DFT results

MgPt4Sn3Sr2 (P-4m2, No. 115)
functional: r2SCAN
ρ × λ (worst axis): 23.7 ×10⁻¹⁶ Ω m²